DFT results

BEEF-vdW gives MoPt₇N₁₆ (space group P1̄, no. 2) (distant pair) (remark: doubtful: the moment doesn't fit the electron count, so bands are partly filled on this k-mesh) a total spin magnetic moment of the cell of 4.583 Bohr magnetons and a largest atomic spin magnetic moment of 1.983 Bohr magnetons.

PBEsol gives Zr₃Rh₂PdAl₂In (space group Amm2, no. 38) an average DOS within approximately ±0.4 eV of the Fermi level of 0.494 states/eV per atom, a Γ-point frequency of the computational cell's topmost phonon branch of 329.3 cm^-1 and an enthalpy of mixing ΔH_mix from the P6̄2m end members Zr₃Rh₂PdAl₃ and Zr₃Rh₂PdIn₃ of -3.573 meV/atom.

HSE06 gives Cs2CaSe2 (space group Ibam) a theoretical bandgap of 3.05 eV.

PBEsol predicts that MoBiF6 (space group R-3) has a lowest zone-center optical phonon frequency (negative if imaginary) of 83.33 cm^-1.